DFT results

We ran PET-MAD-S 1.6 (machine-learned potential) on a neutral Y vacancy in Y₂Sn₃Sb (space group I4₁/amd, #141) (24-atom cell, from the pure elements) and found that its E_f is 3.4 eV. When a neutral Zn vacancy in TiCoNiZn (space group F4̄3m, #216) (32-atom cell, from the pure elements) is calculated with HSE (remark: doubtful: it includes the strain energy of another functional's geometry), the E_f is 2.2 eV.